Calculations on HfCp2Cl2 adsorbed on hydroxylated α-Al2O3(0001), with 15.3 bridging OH per nm² (coverage 0.73 per nm², intact) with rev-vdW-DF2//r²SCAN+rVV10 (remark: not checked against measurements) yield an adsorption energy (negative if bound) of -0.86 eV. With r²SCAN, we obtain for a Ga atom (bonded to 4 O; to 5 O without the defect; 3.12 Å from the defect) at interstitial H (charge -1; as a hydroxyl; nearest metals Ga at 2.5 Å, In at 2.6 Å, Ga at 2.7 Å, Ga at 3.0 Å and Ga at 3.1 Å) in amorphous In-Ga oxide (In:Ga = 1:5) (remark: such values missed their lab check; a learned potential made the glass; metals trap two of the electrons, and in HSE06 such forms are almost never as stable as charge +1; the sign means little, as η is near 1) a quadrupole coupling C_Q of ⁷¹Ga of -25.0 MHz and a field-gradient asymmetry η of 0.98. Calculations on gaseous PdO (name: palladium monoxide) with r²SCAN-D4//ωB97X-D3(BJ) (remark: the singlet is spin-contaminated, so the true gap is probably about twice this) yield an electronic energy of the singlet relative to the triplet of 0.14 eV. With r²SCAN ΔSCF, we obtain for a Ti atom (bonded to 5 O at 1.80 to 2.22 Å and 1 N at 2.29 Å; 3.4 Å from the defect's centre; 2.1 Å into the amorphous HfO2 from the electrode's outer plane) at Cl on N's site (in the electrode's outer plane) in a stack of amorphous HfO2 between TiN(001) electrodes with 5.2 more O per nm² (remark: atoms' shifts narrowly missed their lab check; one small model of the interface; the stack has a lower, rebuilt form; includes a wider rearrangement of the stack; atoms move off their sites; a final state screened by an electron from the metal, up to 1 eV under the poorly screened one) a core-level Ti 2p3/2 binding energy (from the Fermi level, calibrated to one measured line) of 456.78 eV and a core-level Ti 2p binding-energy shift (relative to the mean line inside the electrode without the defect) of 1.72 eV. With PBE0-D3(BJ), we obtain for the gas-phase reaction Y(iPrCp)3 → Y(iPrCp)2 + iPrCp (remark: not checked against measurements) a bond dissociation enthalpy at 298 K of 385.4 kJ/mol and a reaction entropy at 298 K and 1 bar of 223 J/(mol K). With ωB97M-V/SMD//B3LYP-D4, we obtain for the third intermediate in the aqueous cleavage of the Si-O bond of SiF3-OSi(NH2)3 (a cluster model of silicon oxynitride) by OH⁻ (3 further explicit waters, etchant at 1 mol/L, associative path; at this point: adduct) a Si-O Wiberg bond order (bond to the leaving group) of 0.57, an intrinsic atomic orbital charge on the central Si of 1.93 e and an intrinsic atomic orbital charge on the leaving O of -1.04 e. Calculations on Be on Ru's site in B2 RuAl in Pm-3m with RPBE (remark: not checked against measurements) yield an isotropic principal value of the elastic dipole (positive if it expands the crystal) of -2.0 eV. With transition-state theory on optB88-vdW//r²SCAN+rVV10, we obtain for the reaction Ru(EtCp)2 → C14H17Ru* + H* (by C-H scission; Ru(EtCp)2 = bis(ethylcyclopentadienyl)ruthenium) at a full inhibitor layer of methanesulfonic acid (bound by MeSO3H → CH3SO3* + ½ H2; 5.7 per nm²) on clean Ru(0001) surface (1.57 nm² cell, gas at 10 Pa) (remark: not checked against measurements; an inhibitor lifts off the surface, over an unknown barrier; includes a rearrangement of the surface; the inhibitors move aside, over an unknown barrier; with estimated vibrations) a Arrhenius activation energy of the reaction from the adsorbed state (250 °C) of 1.70 eV, a log10 of the rate constant of the reaction from the adsorbed state in s⁻¹ (250 °C) of -3.5, a log10 of the reverse rate constant in s⁻¹ (250 °C) of 8.2 and a log10 of the reaction probability per collision (250 °C) of -13.4.